Calculated properties

When Hg3S2Se (010) (Cc, monoclinic) (film 12.7 angstroms in thickness) is calculated with r²SCAN+D3(BJ)-ATM, the surface formation energy is 0.29 J/m2.
When Mo2VO6 (001) (P42/mnm, tetragonal) (film 16.6 angstroms in thickness) is calculated with AM05 (remark: doubtful: it includes the strain energy of another functional's geometry), the surface formation energy is 1.46 J/m2.
When perovskite LuGaO3 (001) (Pnma, orthorhombic) (film 10.3 angstroms in thickness) is calculated with HSE06 hybrid DFT, the surface formation energy is 1.51 J/m2.
When the (001) surface of Ir5Al6 (Immm) (12.7 Å film) is calculated with DFT (PBEsol), the surface formation energy is 1.97 J/m2.